gaseous PtH(CH3)2Br(CO)2 by ωB97X-D3(BJ) -> total dipole moment 4.50 D
Al–H bond scission in AlH* to give Al* and H* on Al-terminated NiAl(100) by harmonic transition-state theory on rev-vdW-DF2 (remark: this method missed its lab check on barriers) -> log10 of the forward rate coefficient in s⁻¹ at 200 °C 8.7, log10 of the forward rate coefficient in s⁻¹ at 300 °C 9.4, log10 of the forward rate coefficient in s⁻¹ at 400 °C 10.0, log₁₀(k_−1/s⁻¹), reverse step, per site with θ = 1 for each reacting adsorbate, T = 300 °C 7.2
aminated monoclinic HfO2(001) (bridging NH2: 3.8 nm⁻², bridging OH: 3.8 nm⁻²), surface Hf atom (bonded to 5 O and N, and to F of the adsorbate; 1.3 Å below the adsorbate-free surface's top heavy atom) beside intact adsorbed SiF4, adsorbed at an areal density of 0.95/nm² by r²SCAN ΔSCF on r²SCAN+rVV10 geometries (remark: its lab check passed, but had no case like this; the surface is metastable, as it has a lower form; its calibration, in a metal, may not carry over; less sure for a transition metal in a compound) -> binding energy E_b of the hafnium 4f7/2 level with respect to the vacuum level of the surface without adsorbates (calibrated to one measured line) 21.00 eV
Cl at the Cu(111)/W(110) coincidence interface, substitution at the most open Cu site, coverage one solute per 1.11 nm², 10:8 surface-cell coincidence, twist 5.3°, W strained -0.3%/-2.3% by r2SCAN (remark: not checked against measurements; an idealized interface, with no sites tried inside the W) -> E_seg relative to a substitutional site in bulk Cu (negative if bound) -0.02 eV
decomposition of surface-bound RhCl3 to surface-bound RhCl2 and Cl on Rh(111) with 5.0 coadsorbed C2H5 per nm², slab area 1.01 × 10⁻¹⁴ cm² per cell by r²SCAN+rVV10//rev-vdW-DF2 (remark: the same calculation in rev-vdW-DF2 missed its lab check on clean surfaces' barriers; an adsorbed state may be short-lived; it may split as it lands; no saddle, and the path may rise further; the slab's lower magnetic state isn't used) -> forward barrier on the proposed reaction coordinate, measured from the adsorbed reactant 0.21 eV
hydroxylated (001) surface of monoclinic ZrO2 with 7.5 bridging OH groups per nm², surface O atom (bonded to 2 Zr, and to Si of the adsorbate; accepting an H bond from O; 0.1 Å below the adsorbate-free surface's top heavy atom) beside reacted SiMe3Cl (split into C3H9Si (on O) and Cl (on Zr)), adsorbed at an areal density of 0.93/nm² by r²SCAN+rVV10 (remark: other products may be lower) -> minimum bond distance r_min(O–Zr) 2.11 angstrom, longest O–Zr bond length 2.25 angstrom, d(O–Si_ads) 1.70 angstrom, H···A hydrogen-bond length (accepted from O) 2.29 angstrom
NbSi2 [P6222, no. 180], Ga_Nb by PBEsol on r²SCAN geometries (remark: not checked against measurements) -> dissolution energy of Ga with elemental bulk Ga and Nb as reference states 4.08 eV
clean TiN(100) slab, Br atom (in Br3Si; bonded to Si) of reacted SiBr4 (split into Br3Si (on Ti) and Br (on Ti)), adsorbed at an areal density of 0.86/nm² by r²SCAN ΔSCF on r²SCAN+rVV10 geometries (remark: not checked against measurements; other products may be lower) -> Br 3d5/2 BE shift, initial-state part (adsorbate-free surface WF added, reference: Br bonded to Si in gas-phase SiBr4) -2.16 eV